First-principles data

| Compound | Space group | System | Theory | Remark | Result | experiment |
|---|---|---|---|---|---|---|
| Ca₂InGe | No. 69 | using the Ca₂CdGe cell parameters | GGA-PBE | - | calculated band gap 0.0 eV | - |
| TiPt3Al6 | Amm2 | at 5 GPa | GGA-PBEsol | - | density of states within about 0.2 eV of the Fermi level 0.520 states/eV per atom; spin polarisation near the Fermi level 5.73 %; largest spin moment on one atom 0.438 μB | - |
| CSi2O6 | C2 | - | r²SCAN | - | lowest optical phonon at the zone centre (negative if imaginary) 135.7 cm⁻¹ | - |
| LaGaSe₃ | No. 167 | - | GGA-PBE | - | formation energy -1.1 eV per atom | - |
| NbN | P63mc | - | GGA-PBE | - | density of states within about 0.2 eV of the Fermi level 0.294 states/eV per atom; mean Fermi velocity 3.240 10⁵ m/s; energy relative to the WC type structure 386.6 meV/atom | - |
| NiC₆ | No. 191 | - | LDA | - | volume 8 Å³ per atom | - |
| NbO2 | I41/amd | - | MACE-MPA-0 (machine-learned potential) | - | energy relative to the C2/m structure -26.09 meV/atom | - |
| BiSbSTe₂ | No. 6 | biaxial ε∥ = +0.75%, (001) plane | GGA-PBEsol | - | lattice constant a 7.312 Å; lattice constant b 4.227 Å; lattice constant c 10.29 Å; density 6.678 g/cm³; mean distance to the nearest neighbour 2.827 Å; shortest distance from Sb to its first shell of neighbours 2.582 Å | - |
| 2H-AlP | - | biaxial ε∥ = -2.4%, (112̄0) plane | WC | without LO-TO splitting | highest zone-center phonon frequency 453 cm⁻¹ | - |
| In₆Sb₅N | No. 157 | - | HSE06 | - | calculated band gap 0.0 eV | - |
| CrFePt2 | P4/mmm | - | r²SCAN | doubtful: it includes the strain energy of another functional's geometry | formation energy -0.3 eV per atom | - |
| GaTe | - | free-standing 2D crystal, using the GaSe cell parameters | GGA-PBEsol | - | electron affinity 3.7 eV | - |
| IrAgCu₂ | No. 25 | - | PET-OMat-S (machine-learned potential) | - | volume 14 Å³ per atom | - |
| MgZn₃Cd₂O₆ | No. 8 | +2% equibiaxial strain in (100), other strain components zero | r2SCAN+D3(BJ) | - | calculated band gap 0.9 eV | - |
| Ag3Ni2In | P-6m2 | +2% biaxial strain in the (0001) plane | rSCAN | - | density of states within about 0.2 eV of the Fermi level 0.584 states/eV per atom | - |
| α-Ge | - | - | GGA-PBE | - | lattice constant a 5.761 Å; density 5.046 g/cm³; mean distance to the nearest neighbour 2.495 Å | a = 5.65 Å (single crystal, 300 K), density = 5.323 g/cm³ (at STP) |